{"formula": "AcSI", "sg": "R-3m, No. 166", "case": "at 300 K", "xc": "r2SCAN+rVV10", "50% quantile of the κL-weighted phonon frequency distribution [cm^-1]": 37, "90% quantile of the κL-weighted phonon frequency distribution [cm^-1]": 80}
{"formula": "rubidium thallium indium oxide Rb3TlIn2O6", "sg": "C2/m, No. 12", "case": "at 600 K", "xc": "r2SCAN meta-GGA", "50% quantile of the κL-weighted phonon frequency distribution [cm^-1]": 56, "90% quantile of the κL-weighted phonon frequency distribution [cm^-1]": 142}
{"formula": "intermetallic Zr2Ni2AlBi", "sg": "I-42d, No. 122", "case": "at 300 K", "xc": "r2SCAN meta-GGA", "50% quantile of the κL-weighted phonon frequency distribution [cm^-1]": 59, "90% quantile of the κL-weighted phonon frequency distribution [cm^-1]": 121}
{"formula": "chalcopyrite GaCuS2", "case": "at 300 K", "xc": "r2SCAN meta-GGA", "50% quantile of the κL-weighted phonon frequency distribution [cm^-1]": 40, "90% quantile of the κL-weighted phonon frequency distribution [cm^-1]": 75}
{"formula": "MnGa2Te3S", "sg": "P1", "case": "at 300 K", "xc": "r2SCAN+rVV10", "50% quantile of the κL-weighted phonon frequency distribution [cm^-1]": 32, "90% quantile of the κL-weighted phonon frequency distribution [cm^-1]": 62}
{"formula": "CrSbSe4", "sg": "C2/m", "case": "at 300 K", "xc": "r2SCAN+rVV10", "50% quantile of the κL-weighted phonon frequency distribution [cm^-1]": 49, "90% quantile of the κL-weighted phonon frequency distribution [cm^-1]": 100}
{"formula": "monoclinic Pt3Si", "case": "at 300 K", "xc": "r2SCAN meta-GGA", "50% quantile of the κL-weighted phonon frequency distribution [cm^-1]": 53, "90% quantile of the κL-weighted phonon frequency distribution [cm^-1]": 127}
{"formula": "ordered Hg0.5Cd0.5Te", "sg": "R3m, No. 160", "case": "at 300 K", "xc": "r2SCAN+rVV10", "50% quantile of the κL-weighted phonon frequency distribution [cm^-1]": 24, "90% quantile of the κL-weighted phonon frequency distribution [cm^-1]": 70}
{"formula": "ordered Na0.5Li0.5AlTe2", "sg": "I-4, No. 82", "case": "at 300 K", "xc": "r2SCAN+rVV10", "50% quantile of the κL-weighted phonon frequency distribution [cm^-1]": 25, "90% quantile of the κL-weighted phonon frequency distribution [cm^-1]": 82}
{"formula": "Cu3As2O8", "sg": "P-1, No. 2", "case": "at 300 K", "xc": "r2SCAN meta-GGA", "50% quantile of the κL-weighted phonon frequency distribution [cm^-1]": 61, "90% quantile of the κL-weighted phonon frequency distribution [cm^-1]": 173}
{"formula": "sodium palladium sulfide Na2PdS2", "sg": "Cmc2_1, No. 36", "case": "at 300 K", "xc": "r2SCAN meta-GGA", "50% quantile of the κL-weighted phonon frequency distribution [cm^-1]": 67, "90% quantile of the κL-weighted phonon frequency distribution [cm^-1]": 133}
{"formula": "rubidium gadolinium tungsten oxide RbGdW2O8", "sg": "C2/c, No. 15", "case": "at 600 K", "xc": "r2SCAN meta-GGA", "50% quantile of the κL-weighted phonon frequency distribution [cm^-1]": 56, "90% quantile of the κL-weighted phonon frequency distribution [cm^-1]": 418}
{"formula": "FeSi-type AlPd", "case": "at 600 K", "xc": "r2SCAN meta-GGA", "50% quantile of the κL-weighted phonon frequency distribution [cm^-1]": 67, "90% quantile of the κL-weighted phonon frequency distribution [cm^-1]": 108}
{"formula": "YbCaH2Cl2", "sg": "P4mm, No. 99", "case": "at 600 K", "xc": "r2SCAN meta-GGA", "50% quantile of the κL-weighted phonon frequency distribution [cm^-1]": 55, "90% quantile of the κL-weighted phonon frequency distribution [cm^-1]": 188}
{"formula": "SeS", "sg": "P1, No. 1", "case": "at 300 K", "xc": "r2SCAN+rVV10", "50% quantile of the κL-weighted phonon frequency distribution [cm^-1]": 34, "90% quantile of the κL-weighted phonon frequency distribution [cm^-1]": 103}
{"formula": "calcium titanium oxide Ca2TiO4", "sg": "Fddd, No. 70", "case": "at 300 K", "xc": "r2SCAN meta-GGA", "50% quantile of the κL-weighted phonon frequency distribution [cm^-1]": 80, "90% quantile of the κL-weighted phonon frequency distribution [cm^-1]": 205}
{"formula": "Zn2SnS4", "sg": "I-42m", "case": "at 300 K", "xc": "r2SCAN meta-GGA", "50% quantile of the κL-weighted phonon frequency distribution [cm^-1]": 41, "90% quantile of the κL-weighted phonon frequency distribution [cm^-1]": 80}
{"formula": "AlPbIO6", "sg": "P312, No. 149", "case": "at 600 K", "xc": "r2SCAN meta-GGA", "50% quantile of the κL-weighted phonon frequency distribution [cm^-1]": 90, "90% quantile of the κL-weighted phonon frequency distribution [cm^-1]": 362}
{"formula": "Y2Ru2O7", "sg": "Fd-3m", "case": "at 300 K", "xc": "r2SCAN meta-GGA", "50% quantile of the κL-weighted phonon frequency distribution [cm^-1]": 59, "90% quantile of the κL-weighted phonon frequency distribution [cm^-1]": 160}
{"formula": "Sr3InB3O9", "sg": "R-3, No. 148", "case": "at 600 K", "xc": "r2SCAN meta-GGA", "50% quantile of the κL-weighted phonon frequency distribution [cm^-1]": 52, "90% quantile of the κL-weighted phonon frequency distribution [cm^-1]": 172}
{"formula": "KGe3As3", "sg": "Pnma, No. 62", "case": "at 300 K", "xc": "r2SCAN+rVV10", "50% quantile of the κL-weighted phonon frequency distribution [cm^-1]": 45, "90% quantile of the κL-weighted phonon frequency distribution [cm^-1]": 109}
{"formula": "yttrium copper antimonide Y3Cu3Sb4", "sg": "I-43d, No. 220", "case": "at 600 K", "xc": "r2SCAN meta-GGA", "50% quantile of the κL-weighted phonon frequency distribution [cm^-1]": 47, "90% quantile of the κL-weighted phonon frequency distribution [cm^-1]": 132}
{"formula": "samarium manganese oxide SmMnO3", "sg": "Pnma, No. 62", "case": "at 600 K", "xc": "r2SCAN+U", "50% quantile of the κL-weighted phonon frequency distribution [cm^-1]": 70, "90% quantile of the κL-weighted phonon frequency distribution [cm^-1]": 379}
{"formula": "YSbSe3", "sg": "P2_1/m, No. 11", "case": "at 600 K", "xc": "r2SCAN+rVV10", "50% quantile of the κL-weighted phonon frequency distribution [cm^-1]": 31, "90% quantile of the κL-weighted phonon frequency distribution [cm^-1]": 89}